Calculated properties

* orthorhombic Pd₂In₅Sr (Immm): SevenNet-0 (machine-learned potential) shear modulus (Hill average) 9.98 GPa, Young's modulus (Hill average) 28.06 GPa, highest zone-centre vibration of the computed cell 177.6 cm⁻¹, Poisson's ratio (Hill average) 0.406, longitudinal speed of sound in a polycrystal 2.920 km/s, transverse speed of sound in a polycrystal 1.162 km/s
* tetragonal HgCuAgGeSe₄ (I4̄): PBEsol shear modulus (Hill average) 18.58 GPa, Young's modulus (Hill average) 50.62 GPa, elastic constant C11 78.29 GPa, elastic constant C12 54.40 GPa, elastic constant C13 53.72 GPa, elastic constant C33 70.92 GPa
* hexagonal BaCsCO₃F (P6̄m2): PBEsol shear modulus (Hill average) 17.09 GPa, Young's modulus (Hill average) 45.02 GPa, elastic constant C11 70.85 GPa, elastic constant C12 34.02 GPa, elastic constant C13 20.65 GPa
* tetragonal Ag₂MgSiS₄ (I4̄2m): PBEsol shear modulus (Hill average) 18.05 GPa, Young's modulus (Hill average) 49.75 GPa, elastic constant C11 84.09 GPa, elastic constant C12 61.39 GPa, elastic constant C13 59.28 GPa
* rhombohedral V₂SrBa₂O₈ (R3̄m): PET-OMat-S+D3(BJ) (machine-learned potential) shear modulus (Hill average) 32.21 GPa, Young's modulus (Hill average) 84.74 GPa, elastic constant C11 107.4 GPa, elastic constant C12 48.19 GPa, elastic constant C13 56.59 GPa, elastic constant C33 170.6 GPa
* cubic VKBr₆ (F4̄3m): LDA shear modulus (Hill average) 3.33 GPa, Young's modulus (Hill average) 9.45 GPa, elastic constant C11 21.45 GPa, elastic constant C12 18.98 GPa, elastic constant C44 6.29 GPa, highest zone-centre vibration of the computed cell 215.8 cm⁻¹
* monoclinic RuCo₂VTa₂ (C2/m): MACE-MPA-0 (machine-learned potential) shear modulus (Hill average) 90.72 GPa, Young's modulus (Hill average) 241.8 GPa, Poisson's ratio (Hill average) 0.333, longitudinal speed of sound in a polycrystal 5.385 km/s, transverse speed of sound in a polycrystal 2.697 km/s, elastic Debye temperature 373.5 K
* LaSc2Ga2N5 (R-3m): PET-OMAD-S (machine-learned potential) shear modulus (Hill average) 67.35 GPa, Young's modulus (Hill average) 180.9 GPa, elastic constant C11 326.8 GPa, elastic constant C12 200.8 GPa, elastic constant C13 66.10 GPa, elastic constant C33 412.0 GPa
* monoclinic MnCu₂GeSe₃Te (Cm): PET-OMat-S (machine-learned potential) shear modulus (Hill average) 20.16 GPa, Young's modulus (Hill average) 53.82 GPa, Poisson's ratio (Hill average) 0.335, longitudinal speed of sound in a polycrystal 3.898 km/s, transverse speed of sound in a polycrystal 1.943 km/s, elastic Debye temperature 224.8 K
* tetragonal Ru₄MoTi₃ (P4/mmm): PET-OMat-S (machine-learned potential) shear modulus (Hill average) 104.7 GPa, Young's modulus (Hill average) 271.2 GPa, elastic constant C11 384.1 GPa, elastic constant C12 123.3 GPa, elastic constant C13 156.2 GPa, elastic constant C33 346.5 GPa
* orthorhombic InAlBaSe₂Te₂ (Ama2): PET-MAD-S 1.6 (machine-learned potential) shear modulus (Hill average) 12.77 GPa, Young's modulus (Hill average) 32.57 GPa, highest zone-centre vibration of the computed cell 353.5 cm⁻¹, energy of mixing from BaAl2Se2Te2 and BaIn2Se2Te2 in the Cccm structure 4.396 meV/atom, Poisson's ratio (Hill average) 0.276, longitudinal speed of sound in a polycrystal 2.934 km/s
* orthorhombic Rb₃I₂Cl (Cmcm): PET-OMAD-S (machine-learned potential) shear modulus (Hill average) 5.07 GPa, Young's modulus (Hill average) 13.20 GPa, highest zone-centre vibration of the computed cell 100.9 cm⁻¹, energy of mixing from RbI and RbCl in the P63/mmc structure 17.78 meV/atom, Poisson's ratio (Hill average) 0.302, longitudinal speed of sound in a polycrystal 2.275 km/s
* hexagonal GaAl₂PtSr₂ (P6̄m2): MACE-MPA-0 (machine-learned potential) shear modulus (Hill average) 23.97 GPa, Young's modulus (Hill average) 61.74 GPa, elastic constant C11 92.32 GPa, elastic constant C12 49.05 GPa, elastic constant C13 26.02 GPa, elastic constant C33 65.02 GPa
* LiTiRhPb (F-43m): BLYP shear modulus (Hill average) 29.58 GPa, Young's modulus (Hill average) 80.74 GPa, elastic constant C11 125.4 GPa, elastic constant C12 86.68 GPa, elastic constant C44 39.32 GPa
* tetragonal BiCu₂LiS₄ (I4̄2m): HSE06 shear modulus (Hill average) 21.65 GPa, Young's modulus (Hill average) 56.85 GPa, elastic constant C11 64.17 GPa, elastic constant C12 40.26 GPa, elastic constant C13 43.43 GPa, elastic constant C33 75.59 GPa
* TaWSi2C4 (P3m1): PET-OMAD-S (machine-learned potential) shear modulus (Hill average) 69.19 GPa, Young's modulus (Hill average) 187.7 GPa, elastic constant C11 337.3 GPa, elastic constant C12 125.8 GPa, elastic constant C13 156.7 GPa, elastic constant C33 426.3 GPa